Task: estimate the rev-vdW-DF2//r²SCAN+rVV10 result for the reaction O-H* + SiMe3Cl → O-SiMe2Cl* + CH4 (first ligand exchange) on α-cristobalite SiO2(101) with 4.9 single silanols per nm² (1.63 nm² cell) (remark: not checked against measurements).
Answer: adsorption energy before reaction (negative if bound) -0.49 eV and reaction energy ΔE, separated reactants → separated products, at the most favorable site found -1.55 eV

Q: What does ωB97M-V//r²SCAN+rVV10 give for the reaction NH3(g) + H* → NH2* + H2(g) (exchange with a surface group; the molecule's H atom bonds to the surface group's H atom, and the rest of the molecule stays on the surface) at a surface Ga atom on otherwise clean GaN(10-10) surface (surface cell area 1.32 nm²) (remark: not checked against measurements)?
A: The adsorption energy before reaction (negative if bound) is -1.70 eV, the energy change on going from the separated reactants to the separated products is -0.18 eV, the energy of reaction from isolated reactants to adsorbed products, before any product desorbs is -0.35 eV and the product desorption energy is 0.17 eV.

Task: estimate the HSE06-D3(BJ)//r²SCAN+rVV10 result for the etch step (*Si)2(*SiH)SiH + Cl2(g) → (*Si)2SiHCl + *SiHCl (Cl2 breaking the Si-Si dimer bond) on dimer-reconstructed Si(100)-(2×1) surface with each dimer atom capped by one H (surface unit cell of 1.18 nm²) (remark: not checked against measurements).
Answer: adsorption energy before reaction (negative if bound) -0.23 eV and ΔE_rxn (separated reactants → product) -3.49 eV

Task: estimate the rev-vdW-DF2//r²SCAN+rVV10 result for the reaction OH* + CF3COOH → O2CCF3* + H2O (surface group's replacement) on hydroxylated β-Ga2O3(010) with 5.8 terminal and 5.8 bridging OH/nm² (surface cell area 1.37 nm²) (remark: not checked against measurements).
Answer: adsorption energy before reaction (negative if bound) -0.97 eV, energy change on going from the separated reactants to the separated products -0.45 eV, reaction energy ΔE, separated reactants → separated products, at the most favorable site found -0.55 eV, energy of reaction from isolated reactants to adsorbed products, before any product desorbs -1.23 eV and product desorption energy 0.78 eV

Q: What does r²SCAN+rVV10 give for the reaction SiH4(g) → SiH3* + H* (dissociative adsorption; SiH3 goes to the As atom and H to the Ga atom) at the two atoms of one dimer (bare Ga and bare As) on bare GaAs(001)c(4×4)α slab (dimer in the middle position of its block, in-plane cell area 1.28 nm²) (remark: not checked against measurements)?
A: The adsorption energy before reaction (negative if bound) is -0.34 eV and the reaction energy ΔE, separated reactants → product is -0.53 eV.

Task: estimate the ωB97M-V//r²SCAN+rVV10 result for the ligand transfer F* + TiCl4 → Cl* + TiFCl3, which hands Cl to a top Al atom (originally bonded to 3 O and 3 F) on surface-fluorinated α-Al2O3(0001), 15.3 F nm⁻² (surface unit cell of 1.37 nm²) (remark: not checked against measurements).
Answer: adsorption energy before reaction (negative if bound) -0.37 eV and E_rxn for the most stable form of the surface found, isolated reactants to isolated products 0.83 eV

Q: What does HSE06-D3(BJ)//r²SCAN+rVV10 with a ωB97M-V cluster correction give for the reaction SiHCl3(g) → SiHCl2* + Cl* (dissociative adsorption; SiHCl2 goes to the Si atom and Cl to the Ga atom) at the two atoms of one dimer (bare Si and bare Ga) on hydrogen-passivated (2×1) reconstruction of the silicon (001) surface, outside the reaction site (surface cell area 2.36 nm²) (remark: not checked against measurements)?
A: The adsorption energy before reaction (negative if bound) is -0.52 eV.

Task: estimate the r²SCAN+rVV10 result for the reaction PH2C(CH3)3(g) → PHC(CH3)3* + H* (dissociative adsorption) at the two atoms of one dimer (bare Ge and bare Ge) on hydrogen-passivated (2×1) reconstruction of the germanium (001) surface, outside the reaction site (surface cell area 2.56 nm²) (remark: not checked against measurements).
Answer: adsorption energy before reaction (negative if bound) -1.51 eV and reaction energy ΔE, separated reactants → product -1.92 eV

Task: estimate the HSE06-D3(BJ)//r²SCAN+rVV10 result for the reaction O-H* + AlCl3 → O-AlCl2* + HCl (first ligand exchange) on hydroxyl-terminated hexagonal La2O3(0001) with a surface OH density of 10.0 nm⁻² (surface cell area 1.20 nm²) (remark: not checked against measurements).
Answer: adsorption energy before reaction (negative if bound) -3.82 eV, energy change on going from the separated reactants to the separated products -2.61 eV, energy of reaction from isolated reactants to adsorbed products, before any product desorbs -3.13 eV and product desorption energy 0.51 eV

Task: estimate the r²SCAN+rVV10 result for the reaction O-H* + AlMe2Cl → O-AlMeCl* + CH4 (first ligand exchange) on hydroxylated m-ZrO2(001) with 7.5 bridging OH groups per nm² (surface cell area 1.07 nm²) (remark: not checked against measurements).
Answer: adsorption energy before reaction (negative if bound) -2.22 eV, energy change on going from the separated reactants to the separated products -2.32 eV, reaction energy ΔE, separated reactants → separated products, at the most favorable site found -3.86 eV, energy of reaction from isolated reactants to adsorbed products, before any product desorbs -2.49 eV and product desorption energy 0.17 eV

Q: What does HSE06-D3(BJ)//r²SCAN+rVV10 give for the etch step (*N)2SiF2 + H2O(g) → (*N)SiF2(OH) + *NH (H2O breaking the Si-N back bond; once the site has reacted with 1 HF) on amorphous Si3N4 with 4.3 F and 4.3 NH per nm² (initial bond lengths at one Si site: Si–F 1.58 and 1.58 Å, Si–N 1.73 and 1.74 Å, cell area 1.16 nm²) (remark: not checked against measurements; one patch of a glass that a learned potential made; one site of one small amorphous model; the surface is metastable, as it has a lower form)?
A: The adsorption energy before reaction (negative if bound) is -0.48 eV and the minimum ΔE_rxn over the sites sampled (separated reactants → product) is -1.22 eV.

Q: What does rev-vdW-DF2//r²SCAN+rVV10 give for the reaction N-H* + MoO2Cl2 → N-MoO2Cl* + HCl (first ligand exchange) on aminated monoclinic HfO2(001), with 3.8 bridging NH2 and 3.8 bridging OH per nm² (surface cell area 1.06 nm²) (remark: not checked against measurements)?
A: The adsorption energy before reaction (negative if bound) is -1.52 eV, the energy change on going from the separated reactants to the separated products is 0.30 eV, the reaction energy ΔE, separated reactants → separated products, at the most favorable site found is -0.32 eV, the energy of reaction from isolated reactants to adsorbed products, before any product desorbs is -0.22 eV and the product desorption energy is 0.52 eV.